First-principles data

r2SCAN meta-GGA gives GeSn9 (space group R3m) (+1.5% biaxial strain in the (0001) plane) an out-of-plane strain ε⊥ for the (0001) orientation of -0.715 %. r2SCAN meta-GGA predicts that Nb2AlC (space group R-3m) ((0001) in-plane biaxial strain of +3%) has an out-of-plane strain ε⊥ for the (0001) orientation of -2.300 %. r2SCAN meta-GGA gives Li2TaBiO6 (space group R3) ((0001) in-plane biaxial strain of +0.5%) an out-of-plane strain ε⊥ for the (0001) orientation of -0.328 %. r²SCAN+D3(BJ) predicts that 4H-SnS2 (space group P63mc) (+2% biaxial strain in the (0001) plane) has an out-of-plane strain ε⊥ for the (0001) orientation of -1.531 %. DFT (PBEsol) predicts that GaAl2BP4 (space group P3m1) (+1% biaxial strain in the (0001) plane) has an out-of-plane strain ε⊥ for the (0001) orientation of -0.393 %. r2SCAN meta-GGA predicts that ordered Ge0.75Si0.25 (space group P3m1) ((0001) in-plane biaxial strain of -2%) has an out-of-plane strain ε⊥ for the (0001) orientation of 0.537 %. HSE06 hybrid DFT predicts that Li10N3Br (space group P-6m2) ((0001) in-plane biaxial strain of +1%) has an out-of-plane strain ε⊥ for the (0001) orientation of -0.118 %. r2SCAN meta-GGA gives KNa2Au3SbP (space group R3m) ((0001) in-plane biaxial strain of -0.8%) an out-of-plane strain ε⊥ for the (0001) orientation of 0.675 %. r2SCAN meta-GGA gives Ru2Pt3 (space group R-3m) ((0001) in-plane biaxial strain of +2.4%) an out-of-plane strain ε⊥ for the (0001) orientation of -1.810 %. DFT (PBEsol) gives Ba2ScBiO6 (space group R-3) ((0001) in-plane biaxial strain of +1%) an out-of-plane strain ε⊥ for the (0001) orientation of -0.679 %. r²SCAN+rVV10 gives 1T-manganese diselenide ((0001) in-plane biaxial strain of +2.25%) an out-of-plane strain ε⊥ for the (0001) orientation of -2.922 %. r2SCAN meta-GGA predicts that Cs3K2AuSb2 (space group R-3m) ((0001) in-plane biaxial strain of +1.2%) has an out-of-plane strain ε⊥ for the (0001) orientation of -0.282 %. r²SCAN+D3(BJ) gives rhombohedral tungsten disulphide ((0001) in-plane biaxial strain of +4.5%) an out-of-plane strain ε⊥ for the (0001) orientation of -2.228 %. DFT (PBEsol) gives GaBNP (space group P3m1) ((0001) in-plane biaxial strain of -2.4%) an out-of-plane strain ε⊥ for the (0001) orientation of 0.563 %. r2SCAN meta-GGA gives Be6S5O (space group P31m) ((0001) in-plane biaxial strain of +0.8%) an out-of-plane strain ε⊥ for the (0001) orientation of -0.259 %. r²SCAN+D3(BJ) gives NbSnS2Se2 (space group P-3m1) ((0001) in-plane biaxial strain of +1.2%) an out-of-plane strain ε⊥ for the (0001) orientation of -0.845 %. r2SCAN meta-GGA predicts that GaAl2PAs2 (space group P3m1) ((0001) in-plane biaxial strain of -1.2%) has an out-of-plane strain ε⊥ for the (0001) orientation of 0.576 %. r2SCAN meta-GGA predicts that Ba3SrNb2O9 (space group P-3m1) (+2.4% biaxial strain in the (0001) plane) has an out-of-plane strain ε⊥ for the (0001) orientation of -2.873 %. r2SCAN meta-GGA gives Y3As2Bi (space group P-3m1) ((0001) in-plane biaxial strain of +0.8%) an out-of-plane strain ε⊥ for the (0001) orientation of -0.630 %. r2SCAN meta-GGA gives Sc3As2S (space group P-3m1) ((0001) in-plane biaxial strain of +1.2%) an out-of-plane strain ε⊥ for the (0001) orientation of -0.859 %. r²SCAN+D3(BJ) predicts that PtTe (space group R-3m) ((0001) in-plane biaxial strain of -1.6%) has an out-of-plane strain ε⊥ for the (0001) orientation of 2.176 %. r²SCAN+rVV10 gives ZrHfS3Te (space group P3m1) (+1% biaxial strain in the (0001) plane) an out-of-plane strain ε⊥ for the (0001) orientation of -0.659 %. r2SCAN meta-GGA predicts that α-quartz silicon dioxide (space group P3221) ((0001) in-plane biaxial strain of +2%) has an out-of-plane strain ε⊥ for the (0001) orientation of -0.406 %. r2SCAN meta-GGA predicts that 2H-BaNiO3 (space group P63/mmc) (+3% biaxial strain in the (0001) plane) has an out-of-plane strain ε⊥ for the (0001) orientation of -0.728 %.